Calculations on Al_Si-S_Si in diamond cubic elemental silicon (minimum-energy configuration at every charge state) with HSE06 hybrid DFT yield a transition level above the valence band top at a hydrostatic volume change of -1.5% (+1/0) of 0.897 eV, a transition level above the valence band top at a hydrostatic volume change of +1.5% (+1/0) of 0.885 eV, a transition level above the valence band top at -2% biaxial strain in the (001) plane in the most favourable orientation (+1/0) of 0.753 eV, a transition level above the valence band top at +2% biaxial strain in the (001) plane in the most favourable orientation (+1/0) of 0.665 eV, a transition level above the valence band top at -1% strain under uniaxial stress along [110] in the most favourable orientation (+1/0) of 0.802 eV and a transition level above the valence band top at +1% strain under uniaxial stress along [110] in the most favourable orientation (+1/0) of 0.810 eV.

Calculations on Be on Si's site next to Ti on Si's site in 4H-SiC (P63mc) (in its lowest form at each charge) with HSE06 hybrid DFT (remark: not checked against measurements) yield a transition level above the valence band top at a hydrostatic volume change of -1.5% (-1/-2) of 1.077 eV, a transition level above the valence band top at a hydrostatic volume change of +1.5% (-1/-2) of 1.094 eV, a transition level above the valence band top at -2% biaxial strain in the (001) plane (-1/-2) of 1.047 eV, a transition level above the valence band top at +2% biaxial strain in the (001) plane (-1/-2) of 0.988 eV, a transition level above the valence band top at -1% strain under uniaxial stress along [100] in the most favourable orientation (-1/-2) of 1.034 eV and a transition level above the valence band top at +1% strain under uniaxial stress along [100] in the most favourable orientation (-1/-2) of 1.044 eV.

Calculations on C_O-Ge_Zr in m-zirconium(IV) oxide (minimum-energy configuration at every charge state) with HSE06 hybrid DFT (remark: its two charges lie on unlike sites or axes; not checked against measurements) yield a transition level above the valence band top at a hydrostatic volume change of -1.5% (+2/-2) of 3.340 eV, a transition level above the valence band top at a hydrostatic volume change of +1.5% (+2/-2) of 3.350 eV, a transition level above the valence band top at -2% biaxial strain in the (001) plane (+2/-2) of 3.480 eV, a transition level above the valence band top at +2% biaxial strain in the (001) plane (+2/-2) of 3.293 eV, a transition level above the valence band top at -1% strain under uniaxial stress along [100] (+2/-2) of 3.396 eV and a transition level above the valence band top at +1% strain under uniaxial stress along [100] (+2/-2) of 3.280 eV.

With HSE06 hybrid DFT, we obtain for C on Al's site next to a vacancy of Al in alpha-Al2O3 (R-3c) (in its lowest form at each charge) (remark: the supercell may bias an open shell's anisotropy; not checked against measurements) a transition level above the valence band top at a hydrostatic volume change of -1.5% (-1/-2) of 1.694 eV, a transition level above the valence band top at a hydrostatic volume change of +1.5% (-1/-2) of 1.671 eV, a transition level above the valence band top at -2% biaxial strain in the (001) plane (-1/-2) of 1.702 eV, a transition level above the valence band top at +2% biaxial strain in the (001) plane (-1/-2) of 1.471 eV, a transition level above the valence band top at -1% strain under uniaxial stress along [100] in the most favourable orientation (-1/-2) of 1.714 eV and a transition level above the valence band top at +1% strain under uniaxial stress along [100] in the most favourable orientation (-1/-2) of 1.669 eV.

Calculations on Sb on In's site in zinc-blende InP (F-43m) (in its lowest form at each charge) with HSE06 hybrid DFT yield a transition level above the valence band top at a hydrostatic volume change of -1.5% (+1/0) of 1.182 eV, a transition level above the valence band top at a hydrostatic volume change of +1.5% (+1/0) of 1.132 eV, a transition level above the valence band top at -2% biaxial strain in the (001) plane (+1/0) of 1.104 eV, a transition level above the valence band top at +2% biaxial strain in the (001) plane (+1/0) of 0.992 eV, a transition level above the valence band top at -1% strain under uniaxial stress along [110] (+1/0) of 1.107 eV and a transition level above the valence band top at +1% strain under uniaxial stress along [110] (+1/0) of 1.108 eV.

Calculations on N_O-N_O in monoclinic hafnium(IV) oxide (minimum-energy configuration at every charge state) with HSE06 hybrid DFT (remark: the spin is unsure; the supercell may bias an open shell's anisotropy; its two charges lie on unlike sites or axes; not checked against measurements) yield a transition level above the valence band top at a hydrostatic volume change of -1.5% (+3/+2) of 2.092 eV, a transition level above the valence band top at a hydrostatic volume change of +1.5% (+3/+2) of 2.123 eV, a transition level above the valence band top at -2% biaxial strain in the (001) plane (+3/+2) of 2.180 eV, a transition level above the valence band top at +2% biaxial strain in the (001) plane (+3/+2) of 2.060 eV, a transition level above the valence band top at -1% strain under uniaxial stress along [100] (+3/+2) of 2.112 eV and a transition level above the valence band top at +1% strain under uniaxial stress along [100] (+3/+2) of 2.079 eV.

Calculations on Ag on Zn's site next to Al on Zn's site in zinc-blende ZnS (F-43m) (in its lowest form at each charge) with HSE06 hybrid DFT (remark: not checked against measurements) yield a transition level above the valence band top at a hydrostatic volume change of -1.5% (+1/0) of 0.235 eV, a transition level above the valence band top at a hydrostatic volume change of +1.5% (+1/0) of 0.251 eV, a transition level above the valence band top at -2% biaxial strain in the (001) plane in the most favourable orientation (+1/0) of 0.230 eV, a transition level above the valence band top at +2% biaxial strain in the (001) plane in the most favourable orientation (+1/0) of 0.236 eV, a transition level above the valence band top at -1% strain under uniaxial stress along [110] in the most favourable orientation (+1/0) of 0.228 eV and a transition level above the valence band top at +1% strain under uniaxial stress along [110] in the most favourable orientation (+1/0) of 0.245 eV.

With HSE06 hybrid DFT, we obtain for the Re_Ge defect in diamond-cubic germanium (minimum-energy configuration at every charge state) a transition level above the valence band top at a hydrostatic volume change of -1.5% (0/-1) of 0.116 eV, a transition level above the valence band top at a hydrostatic volume change of +1.5% (0/-1) of 0.123 eV, a transition level above the valence band top at -2% biaxial strain in the (001) plane in the most favourable orientation (0/-1) of 0.041 eV, a transition level above the valence band top at -1% strain under uniaxial stress along [110] in the most favourable orientation (0/-1) of 0.057 eV and a transition level above the valence band top at +1% strain under uniaxial stress along [110] in the most favourable orientation (0/-1) of 0.081 eV.